compound	symmetry	case	functional	remark	E_b (positive if bound) [eV]
Cu	Fm-3m, No. 225	interstitial boron atom paired with a substitutional fluorine atom on the copper site, pair at 1.42 Å in a cell of 108 lattice sites, no bridging host atoms, 4 Cu in the first shell of B	r²SCAN	not checked against measurements; the lone B has another site of nearly the same energy; the interaction reaches far, so further shells and periodic images may matter	0.991